## underdense amorphous InGaZnO4 of density 4.75 g/cm³, In atom (bonded to 5 O; 3.73 Å from the defect) at interstitial H (charge -1; as H on metal; nearest metals Ga at 1.5 Å, In at 3.0 Å, Ga at 3.2 Å, Ga at 3.4 Å and Ga at 3.5 Å)
LAK on r²SCAN geometries results
remark: such values missed their lab check, which had only other elements; a learned potential made the glass; usually not the lowest form at this charge
¹¹⁵In C_Q: 239 MHz